Simulation summary

rev-vdW-DF2//r2SCAN+rVV10 predicts that HfCl4 adsorbed on a full inhibitor layer of bis(dimethylamino)dimethylsilane (bound by SiMe2(NMe2)2 + H* → SiC4H12N* + C2H7N; 1.9 per nm²) on disordered RuO2 on Ru(0001) with an OH density of 3.8 nm⁻² (ruthenium native-oxide model) (1.57 nm² supercell) (remark: not checked against measurements; its electronic state is in doubt; one patch of a glass that a learned potential made) has a molecular adsorption energy (negative if bound) of -0.50 eV.

rev-vdW-DF2//r2SCAN+rVV10 predicts that bis(ethylcyclopentadienyl)ruthenium adsorbed on a full inhibitor layer of hexamethyldisilazane (bound by SiMe3(NHSiMe3) → Si2C6H18N* + ½ H2; 1.9 per nm²) on bare Ru(0001) (1.57 nm² cell) (remark: not checked against measurements) has a molecular adsorption energy (negative if bound) of -0.63 eV.

optB88-vdW//r2SCAN+rVV10 gives Mo(CO)6 adsorbed on a full inhibitor layer of ethanethiol (bound by EtSH → C2H5S* + ½ H2; 6.1 per nm²), less one molecule per cell, on bare W(110) (1.48 nm² cell) (remark: not checked against measurements) a molecular adsorption energy (negative if bound) of -0.41 eV.

HSE06-D3(BJ)//r2SCAN+rVV10 gives AlCl3 adsorbed on SiOCH, modeled as methylated amorphous SiO2 with 2.8 Si-CH3 and 1.4 OH per nm² (1.45 nm² supercell) (remark: not checked against measurements; one patch of a glass that a learned potential made; the slab may have a lower form) a molecular adsorption energy (negative if bound) of -1.52 eV.

ωB97M-V//r2SCAN+rVV10 predicts that MoO2Cl2 adsorbed on a full inhibitor layer of butyltrihydroxysilane (bound by Si(nBu)(OH)3 + NH2* → SiC4H11O3* + NH3; 3.4 per nm²), less one molecule per cell, on amorphous Si3N4 film surface with NH2 and NH site densities of 4.3 and 4.3 nm⁻², respectively (1.16 nm² supercell) (remark: not checked against measurements; one patch of a glass that a learned potential made; the reference layer relaxed to a lower form; the slab has a lower form) has a molecular adsorption energy (negative if bound) of -1.40 eV.

optB88-vdW//r2SCAN+rVV10 predicts that Mo(C6H6)2 adsorbed on a full inhibitor layer of (dimethylamino)trimethylsilane (bound by SiMe3(NMe2) → SiC5H14N* + ½ H2; 2.0 per nm²), less one molecule per cell, on clean Mo(110) surface (1.54 nm² supercell) (remark: not checked against measurements; a structure isn't fully relaxed) has a molecular adsorption energy (negative if bound) of -2.75 eV.

r2SCAN+rVV10 gives Mo(CO)6 adsorbed on a full inhibitor layer of butanoic acid (bound by nPrCOOH + OH* → C4H7O2* + H2O; 4.5 per nm²) on amorphous Al2O3 with 7.2 OH per nm² (1.11 nm² cell) (remark: not checked against measurements; one patch of a glass that a learned potential made; the slab has a lower form) a molecular adsorption energy (negative if bound) of -0.50 eV.

r2SCAN+rVV10 gives HfCl4 adsorbed on a full inhibitor layer of acetylacetone (enol) (bound by Hacac → C5H7O2* + ½ H2; 2.7 per nm²), less one molecule per cell, on clean Cu(111) surface (1.48 nm² supercell) (remark: not checked against measurements; its electronic state is in doubt; the inhibitors move aside, over an unknown barrier) a molecular adsorption energy (negative if bound) of -2.30 eV.

rev-vdW-DF2//r2SCAN+rVV10 gives bis(ethylbenzene)molybdenum adsorbed on a full inhibitor layer of acetylacetone (enol) (bound by Hacac → C5H7O2* + ½ H2; 3.4 per nm²), less one molecule per cell, on bare TiN(100) (1.78 nm² cell) (remark: not checked against measurements; its electronic state is in doubt) a molecular adsorption energy (negative if bound) of -0.62 eV.